Computed values

Hf-V compound HfV [P-6m2]
functional: PBEsol
formation energy per atom: 0.39 eV per atom

Ta [Im-3m]
functional: PBEsol
θD^el: 261.4 K
experiment: Debye temperature 240 K (calorimetric, limit at 0 K)

GeBiSb3Te7 [P3m1]
functional: LDA
formation energy per atom: -0.14 eV per atom

R-Nb2O5
functional: rSCAN
calculated VBM–CBM gap: 2.59 eV
experiment: Nb2O5 (phase not stated): band gap 3.4 eV (approximate)

Sc2BN3 [P-3m1]
functional: PW91
remark: doubtful: the cell is unstable against strain in DFT
C11: 134.8 GPa
C12: 408.9 GPa
C13: 109.5 GPa
C33: 461.4 GPa
C44: -37.03 GPa

Ta6CN2 [P312], ε_biax = -0.8% in the (10-10) plane
functional: BLYP
atomic volume: 13.9 Å^3/atom

HfTiGeSi3 [C2], -0.5% uniaxial deformation along [100]
functional: PBEsol
mean density of states in a window of roughly ±0.2 eV centred on EF: 0.346 states/eV per atom
strain energy Es: 0.289 meV per atom
longitudinal stress in uniaxial tension (+) or compression (−): -1.356 GPa

potassium niobium sulfide KNbS3 [R3m]
functional: PBE
directional harmonic mean hole mass ⟨1/mh*⟩⁻¹: 0.681 m_e